Simulation summary

compound  space group  method  remark  energy relative to the Pbca structure [meV/atom]
Sc2O3  R-3c  mBEEF  doubtful: it includes the strain energy of another functional's geometry  -21.20